When tetragonal CsLi2Br3 in P-4m2 is calculated with AM05 (remark: without LO-TO splitting), the highest optical phonon frequency at Γ is 368 cm^-1. We ran TPSS on trigonal Ba3CaHf2O8 in P-3m1 (remark: doubtful: it includes the strain energy of another functional's geometry) and found that its ΔHf is -3.09 eV atom⁻¹.